Calculated properties

GaIn2As3 (space group Cc, monoclinic) / DFT (PBE) / mean atomic volume: 27.5 Å³ per atom
C3Si (space group P-4m2), +2% biaxial strain in the (001) plane / rSCAN / mean atomic volume: 8.2 Å³ per atom
Bi4Se3Te3 (space group Pm) / PBE+D3(BJ) / minimum distance from Te to its nearest neighbors: 2.954 Å / maximum distance from Te to its first-shell neighbors: 3.322 Å
InPdLi2 (space group F-43m, cubic), -1% uniaxial strain along [111] / DFT (PBE) / mean atomic volume: 16.4 Å³ per atom
NbTaN2 (space group P-6m2, hexagonal), at 3 GPa / r2SCAN+rVV10 / N(EF): 0.170 states/eV per atom / Fermi-surface average of vF: 4.331 10⁵ m/s
ReSTe (space group R3m, rhombohedral) / DFT (PBEsol) / DOS near EF (about ±0.2 eV): 0.739 states/eV per atom / Fermi-surface average of vF: 3.264 10⁵ m/s
cubic MoLiCsO4 / DFT (r2SCAN) / lowest zone-centre optic mode frequency (negative when imaginary): -72.58 cm^-1
Cr3BaO7 (space group Pmmn, orthorhombic) / DFT (r2SCAN) / computed k-mesh bandgap (can be wider than the actual bandgap, values under 0.1 eV given as 0): 0.00 eV
Ga5AlP6 (space group P3m1), -0.5% uniaxial strain along [1-100] / HSE06@PBE / computed E_gap: 2.09 eV
WLa2S6 (space group R-3, rhombohedral), at 1.5 GPa / optB88-vdW / mean atomic volume: 21.8 Å³ per atom
TaRu2Ag (space group Fm-3m) / DFT (PBE) / ΔEf: 0.13 eV atom⁻¹
HfZnO3 (space group R3c, rhombohedral) / DFT (PBE) / hole conductivity effective mass (directional harmonic mean): 2.675 m_e / VRH shear modulus G: 81.69 GPa / Hill Young's modulus EH: 210.8 GPa / elastic stiffness c11: 297.7 GPa / elastic stiffness c12: 128.9 GPa
ScInO3 (space group P63/mmc, hexagonal), +0.75% biaxial strain in the (0001) plane / DFT (PBEsol) / strain energy: 1.426 meV per atom / average in-plane stress (tensile positive): 2.671 GPa
L11 PtAg (space group R-3m) / DFT (PBE) / theoretical density: 15.34 g cm⁻³ / mean NN distance: 2.818 Å / a-axis length: 2.818 Å / lattice parameter c: 14.30 Å / mean distance d_avg of the 12 nearest atoms from the Ag site: 2.852 Å
RuCo3GeSi3 (space group R3), -0.75% biaxial strain in the (0001) plane / DFT (PBEsol) / a-axis length: 6.303 Å / lattice parameter c: 7.978 Å / theoretical density: 7.890 g cm⁻³ / mean NN distance: 2.325 Å / minimum distance from Si to its nearest neighbors: 2.314 Å / maximum distance from Si to its first-shell neighbors: 2.869 Å
TaVNb2O10 (space group Cm), at 10 GPa / DFT (r2SCAN) / theoretical density: 5.870 g cm⁻³ / mean NN distance: 1.841 Å / minimum distance from V to its nearest neighbors: 1.704 Å / maximum distance from V to its first-shell neighbors: 2.020 Å / volumetric change: -12.09 %